CsLiZnO2 in I-4m2; r²SCAN; magnetic moment 0.0 μB/atom